formula & symmetry & theory & result \\
\hline
IrRh3Y2 & R-3m, No. 166 & r²SCAN & Im ε_inter at ħω = 0.5 eV 83; Im ε_inter at ħω = 0.75 eV 71; Im ε_inter at ħω = 1 eV 58; Im ε_inter at ħω = 1.25 eV 52; Im ε_inter at ħω = 1.5 eV 48; Im ε_inter at ħω = 2 eV 29 \\
Zn4HfSc & Pmmm, No. 47 & r²SCAN & Im ε_inter at ħω = 0.5 eV 55; Im ε_inter at ħω = 0.75 eV 16; Im ε_inter at ħω = 1 eV 19; Im ε_inter at ħω = 1.25 eV 25; Im ε_inter at ħω = 1.5 eV 22; Im ε_inter at ħω = 2 eV 13 \\
PdS2 (palladium disulfide) & Pnnm, No. 58 & r²SCAN & Im ε_inter at ħω = 0.5 eV 76; Im ε_inter at ħω = 0.75 eV 29; Im ε_inter at ħω = 1 eV 20; Im ε_inter at ħω = 1.25 eV 10; Im ε_inter at ħω = 1.5 eV 5.5; Im ε_inter at ħω = 2 eV 5.5 \\
AlY2LiO & P4/mmm, No. 123 & r²SCAN & Im ε_inter at ħω = 0.5 eV 24; Im ε_inter at ħω = 0.75 eV 28; Im ε_inter at ħω = 1 eV 17; Im ε_inter at ħω = 1.25 eV 17; Im ε_inter at ħω = 1.5 eV 18; Im ε_inter at ħω = 2 eV 14 \\
Zr6PdC4 & Cmcm & r²SCAN & Im ε_inter at ħω = 0.5 eV 57; Im ε_inter at ħω = 0.75 eV 46; Im ε_inter at ħω = 1 eV 37; Im ε_inter at ħω = 1.25 eV 26; Im ε_inter at ħω = 1.5 eV 18; Im ε_inter at ħω = 2 eV 13 \\
PtSc4GeO & Cmcm, No. 63 & r²SCAN & Im ε_inter at ħω = 3 eV 11; Im ε_inter at ħω = 5 eV 9.8 \\
Ni2MoV & P4/mmm, No. 123 & r²SCAN & Im ε_inter at ħω = 0.5 eV 86; Im ε_inter at ħω = 0.75 eV 61; Im ε_inter at ħω = 1 eV 61; Im ε_inter at ħω = 1.25 eV 45; Im ε_inter at ħω = 1.5 eV 37; Im ε_inter at ħω = 2 eV 28 \\
Ag7Pd5 & C2/m, No. 12 & r²SCAN & Im ε_inter at ħω = 3 eV 9.7; Im ε_inter at ħω = 5 eV 4.4 \\